insertion reaction Si(CH3)4 + SiHCl → CH3SiHClSi(CH3)2CH3 in the gas phase
functional: ωB97X-D3(BJ)
molar activation entropy from infinitely separated reactants along the singlet reaction path at 1 bar and 298 K: -165.0 J/(mol K)
ZPE contribution to ΔH‡ relative to the separated reactants on the singlet surface: 9.0 kJ mol⁻¹

3C-SiC (#216), Cr interstitial defect, q = +1, spin state 2S = 5
functional: DFT-HSE06
d(Cr–C) for the 4 closest C atoms: 1.97 Å
force constant k of the Cr–C stretch (4 nearest C atoms): 13.6 eV/Å²
d(Cr–Si) for the 6 closest Si atoms: 2.32 Å
force constant k of the Cr–Si stretch (6 nearest Si atoms): 7.9 eV/Å²

uncovered (111) face of iridium, band of the Ir-H stretch of IrH bonded to 9 Ir (2 modes per cell) at the reacting site after the step H2 → H* + H* (H2 dissociates at a bond to H), 1.0 nm² supercell
functional: rev-vdW-DF2
remark: such values missed their lab check in r2SCAN+rVV10; the product may have lower forms
intensity-weighted mean harmonic frequency: 2135 cm-1

reaction of H3O⁺(aq) with the SiO2 model cluster Si(OSiH3)(OH)2-OSiH3 that hydrolyzes the Si–O bond, no additional explicit waters, 1 M etchant, associative pathway
functional: ωB97M-V/SMD//B3LYP-D4
remark: this method missed its lab check; with so few waters the separated reactants lie too high, so the etchant seems too reactive
electronic energy change on forming the reactant complex from the isolated reactants: -36.5 kJ mol⁻¹
ΔE_elec of TS1 (Si-O formation) vs. separated reactants: 35.4 kJ mol⁻¹
electronic energy of the intermediate adduct with respect to the isolated reactants: 3.1 kJ mol⁻¹
relative electronic energy of TS2 (Si-O scission, separated reactants as zero): 20.6 kJ mol⁻¹
ΔE_elec of the product complex vs. separated reactants: 0.9 kJ mol⁻¹